Formula; Symmetry; Case; Theory; Remark; Result; measured
ZrGeO₄; I4₁/amd; -; SCAN+rVV10; -; calculated VBM–CBM gap 4.92 eV; -
imiterite (Ag₂HgS₂); -; (010) surface, 15.7 Å slab; HSE12s; -; calculated VBM–CBM gap 1.66 eV; -
rubidium lithium arsenide Rb₂LiAs; Cmcm; -; OFR2; doubtful; directional harmonic mean hole mass ⟨1/m_h*⟩⁻¹ 2.950 m_e; -
MgCd4O5; I4/mmm; (110) surface, 9.3 Å film; DFT-HSE06; -; "nearest-neighbor distance averaged over all atoms 2.230 angstrom; slab thickness d between the centres of the outermost atoms 7.096 angstrom; shortest interatomic contact 2.069 angstrom"; -
Fe5Ag2Pt2Ni; Pmm2; -; EAM (force field); -; Debye temperature from elastic constants 277.2 K; -
manganese cobalt selenide MnCoSe₂; P4̄m2; -; DFT (LDA); doubtful: it includes the strain energy of another functional's geometry; enthalpy of formation -0.24 eV atom⁻¹; -
LaCu₂GeSi; I4mm; neutral Cu-on-La antisite (Cu_La), 25-atom host supercell; DFT-HSE06; -; DOS near E_F (about ±0.4 eV) 0.266 states/eV per atom; -
Zr3Nb2N5; C2/m; neutral H interstitial, 30-atom cell; LDA (VWN); -; DOS near E_F (about ±0.4 eV) 0.310 states/eV per atom; -
rubidium magnesium iridium chloride RbMgIrCl₆; P312; -; DFT-HSE06; -; mean atomic volume 28.7 Å³/atom; -
lithium lanthanum bismuth selenide Li₂LaBiSe₄; P2/m; substitutional P impurity at the Se site (P_Se) (next to 2 Bi, 1 La and 3 Li), site fraction 1/16; DFT-r2SCAN; -; "lattice parameter along the a axis 6.982 angstrom; lattice constant b 4.201 angstrom; c 7.258 angstrom; average distance from the dopant site to its 6 nearest neighbors 2.878 angstrom; volume change per atom -0.893 %"; -
RuPtAl₄ intermetallic; R3̄m; -; DFT-r2SCAN; -; DOS near E_F (about ±0.4 eV) 0.434 states/eV per atom; -
Mg₃La₄Sc intermetallic; P4/mmm; -; DFT-HSE06; doubtful: it includes the strain energy of another functional's geometry; enthalpy of formation -0.12 eV atom⁻¹; -
ordered In₀.₅Al₀.₅P₀.₅Sb₀.₅; R3m; -; r²SCAN+rVV10; -; mean atomic volume 27.0 Å³/atom; -
Sr2Pt6BSb; R-3m; Al substituting for B, 1 in 4; DFT-r2SCAN; -; "lattice parameter along the a axis 6.089 angstrom; c 18.76 angstrom; average distance from the dopant site to its 6 nearest neighbors 2.407 angstrom; volume change per atom 3.905 %"; -
hafnium iron germanide HfFe₄Ge₆; I4̄2m; (100) surface, 9.1 Å slab; DFT-PBEsol; -; WF 4.41 eV; -
Zr7In; Fm-3m; neutral H interstitial, 32-atom cell; DFT-PBEsol; -; DOS near E_F (about ±0.4 eV) 1.327 states/eV per atom; -
half-Heusler MgCuSb; -; neutral Sb interstitial (Sbᵢ), 24-atom simulation cell, with respect to the elemental phases; DFT (LDA); doubtful: it includes the strain energy of another functional's geometry; defect formation energy 4.09 eV; -
VPt12Zn3; P4/mmm; -; DFT-PBEsol; -; DOS near E_F (about ±0.4 eV) 0.751 states/eV per atom; -
barium arsenide Ba₃As; R3̄m; (112̄0) surface, 9.2 Å slab; HSE12s; -; WF 2.28 eV; -
molybdenum zinc nitride Mo₃Zn₂N; P4₁32; (001) surface, 5.0 Å slab; DFT-r2SCAN; -; surface energy 2.49 J m-2; -
ordered HfS₁.₆Se₀.₄; P3m1; neutral Se vacancy (V_Se) (site 2 of 2), 45-atom simulation cell, with respect to the elemental phases; DFT-PBEsol; doubtful: it includes the strain energy of another functional's geometry; defect formation energy 3.33 eV; -
ordered Mg₀.₂₅Zn₀.₇₅LaSn; C2/m; -; DFT-r2SCAN; -; bulk modulus B 56 GPa; -
tin sulfide SnS; P4/nmm; (001) surface, 5.7 Å slab; optB86b-vdW; -; E_vac − E_CBM 3.28 eV; SnS (Pnma): electron affinity = 3.65 eV (single crystal, 300 K, XPS and IPES)
Ti5SbP2; I4/mcm; Cl substituting for P, 25% Cl; WC; -; DOS near E_F (about ±0.4 eV) 0.629 states/eV per atom; -